When the (1 1 0) facet of Cs2SiF6 in Fm-3m (film 6.3 angstroms in thickness) is calculated with r2SCAN, the calculated energy band gap is 7.40 eV.
When InAl2As3 in I-4m2 is calculated with PBE+D3(BJ), the calculated energy band gap is 1.21 eV.